First-principles data

Mg14FeBi (P-6m2)
functional: DFT (r2SCAN)
magnitude of the Fe spin magnetic moment with spin-orbit coupling: 3.13 μB
total spin moment M_spin with spin–orbit coupling (SOC): 2.63 μB per formula unit

rhombohedral RbPbCo2Br8 (R-3)
functional: r2SCAN+U+rVV10
magnitude of the Co spin magnetic moment with spin-orbit coupling: 2.57 μB

monoclinic AgRhPuO6 (C2/c)
functional: DFT (r2SCAN)
magnitude of the Pu spin magnetic moment with spin-orbit coupling: 1.15 μB
total spin moment M_spin with spin–orbit coupling (SOC): 1.14 μB per formula unit

Ba2Cu2SbO6 (C2/m)
functional: r2SCAN+U
magnitude of the Cu spin magnetic moment with spin-orbit coupling: 0.31 μB
total spin moment M_spin with spin–orbit coupling (SOC): 1.00 μB per formula unit

triclinic Rb4CmF10 (P-1)
functional: DFT (r2SCAN)
magnitude of the Cm spin magnetic moment with spin-orbit coupling: 4.72 μB

rhombohedral Na2PbVBr6 (R3)
functional: r2SCAN+U+rVV10
magnitude of the V spin magnetic moment with spin-orbit coupling: 2.60 μB
total spin moment M_spin with spin–orbit coupling (SOC): 3.00 μB per formula unit

monoclinic CeHg2In3Cl6 (C2/m)
functional: r2SCAN+U
magnitude of the Ce spin magnetic moment with spin-orbit coupling: 0.98 μB
total spin moment M_spin with spin–orbit coupling (SOC): 0.99 μB per formula unit

orthorhombic Fr2AmO3 (Cmc21)
functional: DFT (r2SCAN)
magnitude of the Am spin magnetic moment with spin-orbit coupling: 4.22 μB
total spin moment M_spin with spin–orbit coupling (SOC): 4.86 μB per formula unit

trigonal Ti3TeI4Br3 (P3m1)
functional: r2SCAN+U+rVV10
magnitude of the Ti spin magnetic moment with spin-orbit coupling: 0.90 μB

monoclinic RbNpV2O8 (C2/m)
functional: DFT (r2SCAN)
magnitude of the Np spin magnetic moment with spin-orbit coupling: 1.64 μB
total spin moment M_spin with spin–orbit coupling (SOC): 1.88 μB per formula unit

orthorhombic RbCeCdTe3 (Cmcm)
functional: r2SCAN+rVV10
magnitude of the Ce spin magnetic moment with spin-orbit coupling: 1.04 μB

tetragonal Zr10NiSnSb4 (I422)
functional: DFT (r2SCAN)
magnitude of the Ni spin magnetic moment with spin-orbit coupling: 0.13 μB
total spin moment M_spin with spin–orbit coupling (SOC): 0.00 μB per formula unit